Y₃GaAl₂N₆ (space group P3m1) by evGW@r2SCAN => calculated min. direct gap 3.611 eV
delta-WC, ε_biax = -3% in the (112̄0) plane by HSE06 => calculated band gap 0.00 eV [expt.: unstrained WC (P-6m2): band gap 0 eV (a metal, no gap)]
ScIr2Pb (space group Fm-3m) by r2SCAN => ρ 15.08 g/cm3, avg. NN distance r_NN 2.834 Å, unit cell dimension a 6.545 Å, ⟨d_NN⟩ (Ir site, 8-fold coordination) 2.834 Å
ordered Mg₀.₅Hg₀.₅S (space group P3m1) by HISS => cell volume per atom 24.0 Å^3/atom